Simulation summary

Q: What does r2SCAN+U give for Ba2PuAmO6 (space group Immm)?
A: The nearest neighbours (Am–O) is 2.17 Å, the nearest neighbours (Pu–O) is 2.20 Å and the nearest neighbours (Ba–O) is 2.97 Å.

Q: What does DFT (r2SCAN) give for ThPaO4 (space group R-3m)?
A: The nearest neighbours (Pa–O) is 2.37 Å and the nearest neighbours (Th–O) is 2.41 Å.

Q: What does DFT (r2SCAN) give for Y3Cu (space group P4/mmm)?
A: The nearest neighbours (Y–Cu) is 3.00 Å and the nearest neighbours (Y–Y) is 3.39 Å.

Task: estimate the DFT (r2SCAN) result for BaMgGaSn2 (space group I-4m2).
Answer: nearest neighbours (Ga–Sn) 2.89 Å, nearest neighbours (Mg–Sn) 2.89 Å and nearest neighbours (Ba–Sn) 3.70 Å

Task: estimate the DFT (r2SCAN) result for SrNiSn4 (space group Cmcm).
Answer: nearest neighbours (Ni–Sn) 2.56 Å, nearest neighbours (Sn–Sn) 3.00 Å and nearest neighbours (Sr–Sn) 3.37 Å

Q: What does r2SCAN+rVV10 give for BiB4O6(OH)3 (space group P-1)?
A: The nearest neighbours (H–O) is 0.98 Å, the nearest neighbours (B–O) is 1.35 Å and the nearest neighbours (Bi–O) is 2.14 Å.

Task: estimate the DFT (r2SCAN) result for MgZn4Ga4 (space group I4/mmm).
Answer: nearest neighbours (Zn–Zn) 2.69 Å, nearest neighbours (Ga–Ga) 2.73 Å and nearest neighbours (Mg–Ga) 2.89 Å

Task: estimate the DFT (r2SCAN) result for Ti2Ta3Al3 (space group Pmmm).
Answer: nearest neighbours (Al–Al) 2.82 Å, nearest neighbours (Ta–Al) 2.82 Å and nearest neighbours (Ti–Ta) 2.82 Å

Q: What does r2SCAN+U give for CsEuMnO3 (space group Cmcm)?
A: The nearest neighbours (Mn–O) is 1.95 Å, the nearest neighbours (Eu–O) is 2.36 Å and the nearest neighbours (Cs–O) is 3.20 Å.

Task: estimate the r2SCAN+rVV10 result for Y6WBi2 (space group P-62m).
Answer: nearest neighbours (Y–W) 2.94 Å and nearest neighbours (Y–Bi) 3.21 Å

Task: estimate the DFT (r2SCAN) result for BaCa2Ag9 (space group R-3m).
Answer: nearest neighbours (Ag–Ag) 2.82 Å, nearest neighbours (Ca–Ag) 3.32 Å and nearest neighbours (Ba–Ag) 3.34 Å

Task: estimate the DFT (r2SCAN) result for MgIn3Ga4 (space group C2/m).
Answer: nearest neighbours (Ga–Ga) 2.69 Å, nearest neighbours (Mg–Ga) 2.83 Å and nearest neighbours (In–Ga) 2.88 Å

Task: estimate the DFT (r2SCAN) result for Lu3Al2 (space group P42/mnm).
Answer: nearest neighbours (Al–Al) 2.71 Å and nearest neighbours (Lu–Al) 2.98 Å

Task: estimate the DFT (r2SCAN) result for PdPtCu (space group I4mm).
Answer: nearest neighbours (Pd–Cu) 2.63 Å and nearest neighbours (Pt–Cu) 2.63 Å

Q: What does r2SCAN+rVV10 give for Ba8PdAu3 (space group R-3m)?
A: The nearest neighbours (Ba–Pd) is 3.16 Å and the nearest neighbours (Ba–Au) is 3.23 Å.

Q: What does r2SCAN+rVV10 give for Rb5NdO4 (space group Pmmn)?
A: The nearest neighbours (Nd–O) is 2.25 Å and the nearest neighbours (Rb–O) is 2.79 Å.